AgCu2Ge (Pm), -4.5% uniaxial strain along [010] | r2SCAN (remark: doubtful) | elastic strain energy: 6.549 meV per atom